Computed values

[LDA] perovskite SrTiO3 with 1 Ca for Sr and 1 Zr for Ti in 8 formula units, one quasi-random cell, stress-free, space group P1, pseudocubic axes a ≤ b ≤ c, single domain at 0 K and fixed strain (remark: the same calculation in r2SCAN+rVV10 missed its lab check; the perovskite cell's tilts and polarity may come from its cation order; a very soft mode makes the permittivity uncertain along one axis; the cell is polar, so this may be a frozen ferroelectric's response; omits the quantum motion that keeps real SrTiO3 non-polar): average static permittivity ⟨ε_s⟩ = 172, zero-frequency relative permittivity along a = 139, ε_b(0) = 289, c-axis static dielectric constant = 89.2